First-principles data

[HSE06] cubic gallium arsenide, W_{i}, charge +2, spin 1, about C3v symmetry, nucleus: As with 4 Ga at 2.46 to 2.55 Å and 1 W at 2.85 Å, 2.85 Å from the atom with the most spin, mean of 3 alike: ⁷⁵As nuclear quadrupole coupling constant = 61.9 MHz, η_EFG = 0.07, N↑ − N↓ in the atom's Voronoi cell = 0.021 electrons, Nd↑ − Nd↓ in the atom's PAW sphere = 0.002 electrons